Calculated properties

## BaBiLi [Pnma, no. 62]
r²SCAN+rVV10 results
computed band gap: 0.77 eV

## NaNbO3 [R3c]
r²SCAN results
static k value: 39.8
experiment: NaNbO3 (Pbcm): static permittivity = 260 (298 K, at 1 kHz)

## C2NZr3 [I4/mmm, no. 139]
phonons alone in PBEsol, at 300 K results
electron mean free path λ (300 K): 10.1 nm

## O4SeZn [Cmcm, no. 63]
HSE results
computed minimum vertical gap between the valence and conduction bands: 4.58 eV

## AuI2Br [P41212]
HSE results
computed minimum vertical gap between the valence and conduction bands: 1.04 eV

## CaMn2As2 [P-3m1]
r²SCAN results
conduction-band density of states effective mass: 2.95 m_0
lightest principal electron mass: 0.98 m_0
heaviest principal electron mass: 1.11 m_0
vertical energy gap from the conduction band edge to the next band up: 1.03 eV
m*_DOS,h: 0.88 m_0
effective hole mass mh* along the direction of smallest mass: 0.34 m_0

## AuLu [Cmcm, no. 63]
phonons alone in PBEsol, at 300 K results
electron mean free path λ (300 K): 6.8 nm

## Br9OP [P-1, no. 2]
r²SCAN+D4 results
average volume per atom: 32.6 Å^3/atom